DFT results

At the HSE06 level, a H_i-Ca_Y pair in cubic yttrium(III) oxide (charge -1, spin 1/2, on the Y site with 6 O at a mean 2.28 Å, about C1 symmetry, nucleus: Y with 6 O at 2.24 to 2.33 Å and 1 H at 2.32 Å, 2.32 Å from the atom with the most spin) (remark: this charge is never the stable one; the isotropic part lacks core polarization) shows a ⁸⁹Y principal hyperfine coupling constant (smallest in magnitude) of 8.83 MHz, an intermediate-magnitude principal value of the ⁸⁹Y hyperfine tensor of 9.78 MHz and a largest-magnitude principal value of the ⁸⁹Y hyperfine tensor of 10.1 MHz.